First-principles data

rev-vdW-DF2 run on Cl adatom on the Rh(211) surface with an initial Cl areal density of 5.6 nm⁻², 1.07 nm² cell finished: minimum adsorbate–surface Cl–Rh distance = 2.38 Å